FeGeOTe [Pbcm] was studied in r2SCAN+rVV10 shifted to the HSE06 gap, where its refractive index at long wavelengths equals 4.90, its electronic permittivity equals 24.0, its refractive index at 589 nm equals 5.57, its birefringence at long wavelengths equals 2.644, its birefringence at 589 nm equals 3.263 and its onset of direct absorption at 1 per μm equals 0.90 eV.

Within r2SCAN, Al2Ir2Sr [I4/mmm, no. 139] is found to have a states at Fermi level with spin-orbit coupling of 0.45 per eV per atom.

Within r2SCAN, InEu [P4/mmm, no. 123] is found to have an elastic constant (C11) of 48.5 GPa, an elastic constant (C12) of 30.9 GPa, an elastic constant (C13) of 32.0 GPa, an elastic constant (C33) of 49.4 GPa, an elastic constant (C44) of 36.8 GPa and an elastic constant (C66) of 35.9 GPa.

B2 ScRh [Pm-3m] was studied in r2SCAN, where its reflectance (450 nm) equals 29 %, its reflectance (550 nm) equals 45 %, its reflectance (633 nm) equals 60 % and its reflectance (650 nm) equals 61 %.